compound; symmetry; system; functional; remark; formation enthalpy [eV]
magnesium cerium silicide (MgCe2Si2); No. 127; neutral Si_{Mg} defect, 30-atom supercell, referenced to the pure elements; MACE-MPA-0 (machine-learned potential); -; 0.14
Sn3Ge4; Cm; neutral Ge-on-Sn antisite (site 1 of 6), 42-atom cell, Sn-rich; MACE-MPA-0 (machine-learned potential); -; -0.14
K3NaP2O6F2; P-3m1; neutral Li interstitial, 28-atom cell, from the pure elements; GGA-PBEsol; -; 1.63
intermetallic BaMgAu; No. 157; neutral Mg_{Ba} defect, 27-atom supercell, referenced to the pure elements; MACE-MPA-0 (machine-learned potential); -; 0.68
barium tin sulfide (Ba3SnS4); No. 25; neutral V_{S} defect (next to 5 Ba and 1 Sn), 32-atom supercell, referenced to the pure elements; GGA-PBEsol; -; 3.71
CsK2ScP2O8; P-3m1; neutral H interstitial, 28-atom cell, from the pure elements; r2SCAN+rVV10; doubtful: it includes the strain energy of another functional's geometry; 2.94
intermetallic Ca3Pd7Ag2; No. 12; neutral V_{Pd} defect (6-fold site), 36-atom supercell, referenced to the pure elements; HSE; doubtful: it includes the strain energy of another functional's geometry; 1.62
yttrium platinum copper germanide (Y2Pt3CuGe4); No. 115; neutral V_{Y} defect, 30-atom supercell, referenced to the pure elements; HSE; doubtful: it includes the strain energy of another functional's geometry; 4.60